{"formula": "AgHTe", "sg": "P21/m", "xc": "HSE06", "remark": "doubtful: it relaxed to a cell whose proportions differ from the given one's by over 8%", "enthalpy of formation [eV atom⁻¹]": 0.02}
{"formula": "La2PtTe", "sg": "R-3m", "xc": "r2SCAN", "DOS near EF (about ±0.2 eV) [states/eV per atom]": 0.553, "average Fermi velocity [10⁵ m/s]": 2.856}
{"formula": "BaLa2SnO6", "sg": "R3", "xc": "AM05", "calculated minimum vertical band gap [eV]": 3.530}
{"formula": "Ti6Ni4InGa", "sg": "I4/mmm", "xc": "SOGGA11", "calculated band gap [eV]": 0.00}